Simulation summary

Ge$_{2}$SbScTe$_{5}$ (Cm, No. 8) | optB88-vdW | lowest zone-center optical phonon frequency (negative if imaginary): -28.60 cm-1